Formula & Space group & Case & Functional & Remark & Result \\
\hline
niobium diboride & #191 & Ni$_\text{Nb}$ defect & optB86b-vdW on r²SCAN geometries & not checked against measurements & solution energy (against bulk Ni and bulk Nb) 1.93 eV \\
the aqueous oxidation of the Si-Si bond of SiF3-SiH2PH2 (a cluster model of phosphorus-doped silicon) by HO2⁻ & - & 3 further explicit waters, etchant at 1 mol/L, multistep oxidation & r²SCAN-D4/SMD//B3LYP-D4 & this method missed its lab check & Gibbs energy barrier at 25 °C (largest rise from the reactants or any minimum reached first) 16.8 kJ/mol; log10 of the Eyring rate per bond in s⁻¹ (25 °C, 1 mol/L of etchant) 9.8 \\
gallium zinc oxide (amorphous, 1 Ga per 1 Zn) & - & Zn atom (bonded to 4 O; 2.28 Å from the defect) at interstitial H (charge -1; as a hydroxyl; nearest metals Zn at 2.3 Å, Zn at 2.5 Å, Zn at 2.6 Å, Zn at 2.6 Å and Ga at 2.8 Å) & r2SCAN & not checked against measurements; a learned potential made the glass; metals trap two of the electrons; without the cell's charged background, about 0.2 eV higher per unit of positive charge; with the core hole its sign may differ & initial-state Zn 1s binding-energy shift (relative to its element's mean in the defect-free film) 0.01 eV; initial-state Zn 1s binding-energy shift (relative to the same atom without the defect) -0.39 eV \\
bixbyite indium oxide & - & Ni$_\text{i}$ defect, charge +4, no free-carrier scattering, 1e20 defects/cm³ & PBEsol (partly with r²SCAN force constants) + T-matrix and Boltzmann transport & the same calculation in r2SCAN missed its lab check on dopants that give free carriers; the defect's scattering is probably a little low & reduction of the lattice thermal conductivity at 300 K 43 %; added thermal resistivity at 300 K 58 m K/kW \\
hydroxylated α-Al2O3(0001), with 15.3 bridging OH per nm² & - & band of the bend of OH bonded to two Al (the 2nd highest in wavenumber of 3 such; one mode per cell) at the reacting site after the step O-H* + SiPh(OMe)3 → O-SiPh(OMe)2* + MeOH, 1.4 nm² cell & PBEsol & not checked against measurements; the product may have lower forms & infrared intensity (per cell, field normal to the surface) 36 km/mol \\
indium gallium oxide (amorphous, 1 In per 5 Ga) & - & Ga atom (with a share of the trapped electrons; neighbours O at 1.86, 1.89 and 1.91 Å; nearest metal Ga at 2.38 Å; 1.63 Å from the defect) at an O vacancy holding one H (charge -1; as H on metal; the missing O was bonded to 1 In and 2 Ga; nearest metals Ga at 1.4 Å, Ga at 1.6 Å, In at 2.4 Å, Ga at 2.8 Å and Ga at 3.4 Å) & LAK on r²SCAN geometries & such values missed their lab check; a learned potential made the glass; metals trap two of the electrons, and in HSE06 such forms are almost never as stable as charge +1; the sign means little, as η is near 1 & quadrupole coupling C_Q of ⁷¹Ga -19.8 MHz; field-gradient asymmetry η 0.89 \\
HfZrO4 & Pc & Ti on Hf's site next to interstitial H, polar orthorhombic phase, Hf and Zr in alternate (001) planes, charge -2, spin 1/2, about C1 symmetry, nucleus: Zr with 7 O at 2.05 to 2.25 Å, 3.42 Å from the atom with the most spin & PBEsol on HSE06 geometries & hardly checked against measurements for such a metal; the isotropic part lacks core polarization & axial ⁹¹Zr hyperfine coupling b (A∥ = a + 2b) 0.05 MHz \\
gallium zinc oxide (amorphous, 2 Ga per 1 Zn) & - & Ga atom (bonded to 4 O; 1.72 Å from the defect) at an O vacancy with two H 3.4 and 5.8 Å away (charge +2; as one H on metal and a hydroxyl; the missing O was bonded to 2 Ga and 1 Zn; the metals nearest to the vacant site are Ga at 1.7 Å, Ga at 2.0 Å, Zn at 2.2 Å, Ga at 3.3 Å and Zn at 3.4 Å) & LAK on r²SCAN geometries & such values missed their lab check; a learned potential made the glass; includes a lasting rearrangement of the glass & quadrupole coupling C_Q of ⁷¹Ga -20.1 MHz \\
hydroxylated m-HfO$_2$(001) slab carrying 7.6 bridging OH groups per square nanometre & - & reaction O-Zr(NMe2)3* + H2O → O-Zr(NMe2)2(OH)* + HNMe2 (co-reactant's ligand exchange; following O-H* + Zr(NMe2)4 → O-Zr(NMe2)3* + HNMe2; the grafted Zr is bonded to two O and one OH of the surface), 1.06 nm² cell & transition-state theory on HSE06-D3(BJ)//r²SCAN+rVV10 & r2SCAN+rVV10 missed its lab check on barriers; a higher saddle may lie on the way; a lower path may exist; the barrier may be largely the molecule's release from another site & log10 of the rate constant of crossing the barrier in s⁻¹ (from the adsorbed state, 400 °C) 8.7 \\
interstitial O near the interface of monoclinic HfO2(001) on amorphous SiO2 & - & 0.1 Å into the monoclinic HfO2 from interface 1, bonded to 1 O at charge +2, bonded to 2 Si at charge -2, Fermi level at the VBM of monoclinic HfO2, against O2 molecules & HSE06 & one site in one model; includes a wider rearrangement of the stack; the defect moves or rebonds away from this site; not converged with the cell's size; not checked against measurements & formation energy (charge 0) 1.21 eV \\
argutite (germanium dioxide) & - & V$_\text{O}$-Si$_\text{Ge}$ complex, charge +1, spin 1/2, about C2v symmetry, nucleus: Si with 5 O at 1.67 to 1.76 Å, part of the defect, 3.76 Å from the atom with the most spin & HSE06 & this charge is never the stable one; the isotropic part lacks core polarization & isotropic ²⁹Si hyperfine coupling a -3.42 MHz; axial ²⁹Si hyperfine coupling b (A∥ = a + 2b) -1.03 MHz \\
zinc-blende gallium arsenide & - & Ti$_\text{Ga}$ defect, charge -1, spin 1, about Td symmetry, nucleus: Ti with 4 As at 2.54 Å, part of the defect and with the most spin & HSE06 & transition-metal guests' couplings missed their lab check; the orbital term is left out, and may be large & axial ⁴⁷Ti hyperfine coupling b (A∥ = a + 2b) 0.00 MHz \\
ferroelectric lithium niobate & #161 & F$_\text{i}$ defect & r2SCAN & the guest may have taken a host atom's site; this charge state isn't settled & distance from the F atom to its nearest neighbour, Nb (charge +3) 2.10 Å; distance from the F atom to its nearest neighbour, Li (charge +2) 2.09 Å; distance from the F atom to its nearest neighbour, Li (charge +1) 2.05 Å \\
a-SiCN:H (21 at.% H, Si$_{46}$N$_{32}$C$_{26}$H$_{28}$) & - & reaction Si-H + HBr → Si-Br + H2 of one molecule with one Si-H bond, at one 1.49 Å bond picked for a low transition state, with the attacked Si bonded to 1 H and 3 C, and the leaving H to 1 Si, with the molecule beside it, before it reacts & r²SCAN+rVV10 & the glass is a bond-switching model & distance from the attacked Si to the leaving H 1.50 Å; distance from the attacked Si to the molecule's Br 3.97 Å; distance from the molecule's Br to the transferred H 1.49 Å; distance from the leaving H to the transferred H 1.16 Å \\
6.25 cat.% Gd + 3.12 cat.% Si co-doped tetragonal Hf$_{0.5}$Zr$_{0.5}$O$_2$ (P42/nmc) with compensating O vacancies on 1.56% of O sites & - & stress-free, one quasi-random Zr15Hf14Gd2SiO63 cell & r2SCAN & the same calculation in r2SCAN+rVV10 missed its lab check; the tetragonal cell is distorted, and is tetragonal only on average & mean static permittivity (at fixed strain) 29.6; lowest principal static permittivity (at fixed strain) 20.6; middle principal static permittivity (at fixed strain) 29.8; highest principal static permittivity (at fixed strain) 38.3 \\
Mo(211) + 4.1 N/nm² (adsorbed on the bare surface) & - & reaction 1/2 N2(g) → N(surface), 0.97 nm² cell & RPBE//r²SCAN+rVV10 & r2SCAN+rVV10 missed its lab check; a rebuilt layer, which a real surface needn't reach; r2SCAN+rVV10's magnetism here may be an artefact & mean reaction energy (from zero up to this coverage) -1.18 eV; mean reaction energy (from 2.1 per nm² up to this coverage) -1.25 eV \\
hydroxylated α-cristobalite SiO$_2$(101) (single silanols, 4.9 OH/nm²) & - & band of the umbrella of CH3 bonded to O (3 modes per cell) at the reacting site after the step Hf-O-H* + Ti(OMe)4 → Hf-O-Ti(OMe)3* + MeOH (earlier: HfCl4 binds at O-H and loses Cl as HCl, then H2O replaces the grafted group's Cl with OH, releasing HCl (three times)), 1.6 nm² cell & rev-vdW-DF2 & such values missed their lab check in r2SCAN+rVV10; the product may have lower forms & harmonic wavenumber (intensity-weighted mean) 1422 cm-1 \\
boron arsenide & #216 & under a constant hydrostatic tension of 2 GPa, in tension along [100], other stresses relaxed, stress and strain counted from the hydrostatic state & r2SCAN & - & transverse strain (perpendicular to the load and to [010], at 15% tensile strain) -1.2 %; transverse strain (perpendicular to the load and to [010], at 17.5% tensile strain) -1.2 %; transverse strain (perpendicular to the load and to [010], at 20% tensile strain) -1.0 %; transverse strain (perpendicular to the load and to [010], at 22.5% tensile strain) -0.8 %; transverse strain (perpendicular to the load and to [010], at 25% tensile strain) -0.6 %; transverse strain (perpendicular to the load and to [010], at 27.5% tensile strain) -0.5 % \\
RuO(cymene) adsorbed on Ru(10-11) & - & cymene: p-cymene & rev-vdW-DF2 & an adsorbate's ring lies on the surface, and has nearly left its metal & shortest bond from adsorbate Ru to surface Ru 2.37 Å; shortest bond from adsorbate C to surface Ru 2.15 Å; shortest bond from adsorbate O to surface Ru 2.04 Å; longest C-C bond length within the adsorbate 1.54 Å; Ru-C bond length within the adsorbate 2.16 Å; Ru-O bond length within the adsorbate 1.97 Å \\
the reaction SiCl2F2* → SiClF2* + Cl* on Ni/Si-terminated NiSi(010) (axes b < a < c) & - & - & harmonic transition-state theory on RPBE//rev-vdW-DF2 & the reactant is unbound in this method, so this means little & log10 of the forward rate constant in s⁻¹ (200 °C) 4.8; log10 of the forward rate constant in s⁻¹ (300 °C) 6.1; log10 of the forward rate constant in s⁻¹ (400 °C) 7.0 \\
bare (110)-oriented tungsten surface & - & surface W atom (bonded to 10 W, and to C and Al of the adsorbate; 0.1 Å above the adsorbate-free surface's top heavy atom; one of 2 alike) beside intact adsorbed AlEt3, coverage 0.88 per nm² & PBEsol ΔSCF on r²SCAN+rVV10 geometries & its lab check passed, but had no case like this; at best metastable, as a reacted form is lower & core-level W 4f7/2 binding energy (from the Fermi level, calibrated to one measured line) 31.13 eV; core-level W 4f7/2 binding-energy shift (relative to the substrate's own line) -0.26 eV \\
In-Ga-Zn oxide (amorphous, 2:2:1 metal atomic ratio) & - & hydroxyl's O at interstitial H (charge -1; with two electrons trapped on metals) & HSE06 ΔSCF on r²SCAN geometries & a learned potential made the glass; without the cell's charged background, about 0.2 eV higher per unit of positive charge; some sites may ionize in a larger cell; some sites aren't minima in HSE06; some sites include a lasting rearrangement of the glass; most sites are probably less stable than at charge +1 & core-level O 1s binding-energy shift (relative to its element's mean in the defect-free film, mean over 33 sites) 0.97 eV; core-level O 1s binding-energy shift (relative to its element's mean in the defect-free film, lowest of 33 sites) 0.01 eV; core-level O 1s binding-energy shift (relative to its element's mean in the defect-free film, highest of 33 sites) 2.20 eV; core-level O 1s binding-energy shift (relative to its element's mean in the defect-free film, mean over the 5 sites where it's bonded to 2 In) 0.50 eV \\
the reaction Sc(Me-amd)Cp2* → Sc(CH3NC(CH3)NCH2)Cp2* + H* on Al/Sc-terminated Al3Sc(111) precovered with 6.9 CH3 per nm² & - & 2.03 nm² cell, Me-amd: N,N'-dimethylacetamidinate & rev-vdW-DF2 & this method missed its lab check on clean surfaces' barriers; it binds differently on the clean surface & energy of the transition state less that on the clean surface, both relative to the gas 1.07 eV \\
rutile titanium dioxide & - & Mn$_\text{Ti}$ defect, charge +1, spin 2, about C1 symmetry, nucleus: O with 1 Mn at 1.96 Å and 2 Ti at 2.19 Å, 1.96 Å from the atom with the most spin & DD-PBE0 on HSE06 geometries & a lower, rearranged state exists & isotropic ¹⁷O hyperfine coupling a -9.39 MHz; axial ¹⁷O hyperfine coupling b (A∥ = a + 2b) -29.0 MHz; quadrupole coupling eQVzz/h of ¹⁷O -10.7 MHz; net spin on the atom (in its Voronoi cell) 0.762 electrons \\
amorphous InGaZnO4 & - & Zn atom (neighbours O at 1.94, 2.01 and 2.03 Å; H at 1.77 Å; nearest metal Zn at 3.10 Å; 1.77 Å from the defect) at an O vacancy holding one H (charge 0; as H on metal; the missing O was bonded to 1 Ga and 3 Zn; nearest metals Zn at 1.7 Å, Zn at 1.9 Å, Ga at 2.1 Å, Zn at 2.2 Å and In at 3.4 Å) & r2SCAN & not checked against measurements; a learned potential made the glass; it may ionize in a larger cell; the isotropic part lacks core polarization; this form is never the stable one in HSE06 & isotropic ⁶⁷Zn hyperfine coupling 24.6 MHz; principal ⁶⁷Zn hyperfine value (smallest in size) 21.2 MHz; principal ⁶⁷Zn hyperfine value (middle in size) 22.2 MHz; principal ⁶⁷Zn hyperfine value (largest in size) 30.3 MHz \\
polar Pca2₁ Hf$_{0.5}$Zr$_{0.5}$O$_2$ with cation-site La and anion-site H fractions of 6.25% and 3.12% respectively & - & stress-free, one quasi-random Hf15Zr15La2O62H2 cell, uniform polarization reversal with the polar and spacer layers swapping roles & r²SCAN+rVV10 & this method missed its lab check; another path to the same state is lower; real films switch at far lower fields & intrinsic coercive field from the path's steepest slope (forward) 15.5 MV/cm; intrinsic coercive field from the path's steepest slope (backward) 9.9 MV/cm \\
oxidation of the Al–P bond in the AlP cluster model Al(OH)$_2$(H$_2$O)-PH$_2$ by H$_2$O$_2$ in aqueous solution & - & 3 further explicit waters, etchant at 1 mol/L, multistep oxidation & ωB97M-V/SMD//B3LYP-D4 & this method missed its lab check; B3LYP-D4 and ωB97M-V disagree, so the saddle may be misplaced; probably too high, as this functional overestimates saddles with a long O-O bond; the metal has fewer neighbors than in many solids, so may react far more easily than its film; the metal may hold too few waters; ωB97M-V's barriers on metals are below measured ones & Gibbs energy barrier at 25 °C (largest rise from the reactants or any minimum reached first) 77.5 kJ/mol; log10 of the Eyring rate per bond in s⁻¹ (25 °C, 1 mol/L of etchant) -0.8 \\
zinc-blende InP & F-43m & vacancy of In next to interstitial H, charge -1, spin 1/2, about Cs symmetry, nucleus: P with 3 In at 2.51 to 2.53 Å, 4.04 Å from the atom with the most spin, mean of 2 alike & PBEsol on HSE06 geometries & - & net spin on the atom (in its Voronoi cell) 0.037 electrons \\
monoclinic ZrO2 & P21/c & Mn on Zr's site, charge 0, spin 3/2, about C1 symmetry, nucleus: Mn with 6 O at 1.84 to 2.16 Å, part of the defect and with the most spin & PBEsol on HSE06 geometries & transition-metal guests' couplings missed their lab check; the orbital term is left out, and may be large & isotropic ⁵⁵Mn hyperfine coupling a -118 MHz; axial ⁵⁵Mn hyperfine coupling b (A∥ = a + 2b) 5.75 MHz \\
boron nitride & - & B PKA, hexagonal BN structure, bonded to 3 N, 192-atom cell at 0 K, at r2SCAN+rVV10's lattice, kicked along [0.82 0.18 -1 0.92], 69° from pointing at a bonded neighbour, on a line that passes 0.7 Å from the B atom 4.3 Å ahead & r²SCAN molecular dynamics & - & greatest kinetic energy of any other atom (after a recoil of 11.9 eV) 1.4 eV; greatest kinetic energy of any other atom (after a recoil of 14.3 eV) 1.7 eV; greatest kinetic energy of any other atom (after a recoil of 17.2 eV) 1.8 eV; greatest kinetic energy of any other atom (after a recoil of 18.8 eV) 2.3 eV; greatest kinetic energy of any other atom (after a recoil of 20.6 eV) 1.6 eV; greatest kinetic energy of any other atom (after a recoil of 22.6 eV) 3.5 eV \\
gas-phase abstraction reaction of NiCl$_2$ with GeH$_3$ to give NiCl and GeH$_3$Cl & - & - & CCSD(T)//ωB97X-D3(BJ) & the same calculation in ωB97M-V missed its lab check on activation energies; its basis overbinds saddles with such heavy atoms, so the barrier is probably too low & transition-state enthalpy at 298 K (relative to the separated reactants, doublet path, step 1 of 2) -166.7 kJ/mol \\
W(CO)6 adsorbed on a free monolayer of MoS2, with one top S in 16 missing & - & coverage 0.72 per nm², intact & HSE06-D3//r²SCAN+rVV10 & not checked against measurements; at best metastable, as a reacted form is lower in r2SCAN+rVV10 & adsorption energy (negative if bound) -0.71 eV \\